Formula; Space group; Method; Remark; Total magnetic moment per atom [Bohr magnetons per atom]
BiCu7O12; Im-3; r2SCAN+U; -; 0.0
C4H7O4N7; P-1; r2SCAN+rVV10; -; 0.0
NbSe2Tl; P-6m2; r2SCAN meta-GGA; -; 0.0
AlMg3N; Pm-3m; r2SCAN meta-GGA; -; 0.0
N4Ti3Zr; Cmmm; DFT (PBEsol); -; 0.0
ZrGe2; Cmcm; r2SCAN meta-GGA; -; 0.0
Mg5SeS4; C2/m; r2SCAN meta-GGA; -; 0.0
CaAl2O4; P21/m; r2SCAN+rVV10; -; 0.0
alpha-CdO4S; Pmn2_1; r2SCAN meta-GGA; -; 0.0
AlTe3Y; Cmc2_1; r2SCAN+rVV10; -; 0.0
SrHI; P4/nmm; r2SCAN+rVV10; -; 0.0
AgMg2InSe4; Cm; r2SCAN+rVV10; -; 0.0
N6ScY5; C2/m; r2SCAN meta-GGA; -; 0.0
(NH4)2Cu(C2O4)2; P2_1/c; r2SCAN+rVV10; the magnetic order is undecided; 0.0
AsPZn; I2_12_12_1; r2SCANh; -; 0.0
ZrMn6Sn6; P6/mmm; r2SCAN meta-GGA; -; 0.0
Cu2SnSeS2; Cmc21; r2SCAN+rVV10; -; 0.0
AsP2Sr3; P-62m; r2SCAN meta-GGA; -; 0.0
Na2O9Ti4; C2/m; r2SCAN+U; -; 0.0
CdNY3; Imma; r2SCAN meta-GGA; -; 0.0
CrB-type GeY; -; r2SCAN meta-GGA; -; 0.0
Al9Rh3Y2; Cmcm; r2SCAN meta-GGA; -; 0.0
Ca4N4Zr; P-1; r2SCAN+rVV10; -; 0.0
Ag2MnSe4Si; Pmn2_1; r2SCAN meta-GGA; -; 0.0
YCrWO6; Pna21; r2SCAN meta-GGA; -; 0.0
orthorhombic CaTiO3; Pnma; r2SCAN meta-GGA; -; 0.0
PV3; P4_2/n; r2SCAN meta-GGA; -; 0.0
Sc6FeAs2; P-62m; DFT (PBEsol); -; 0.0
SSiTe; P2_1/c; r2SCAN+rVV10; -; 0.0
AlGaO4Zn; Imma; r2SCAN+rVV10; -; 0.0
AlSbTeZn; P3m1; r2SCAN+rVV10; -; 0.0
BaClI; Pnma; r2SCAN+rVV10; -; 0.0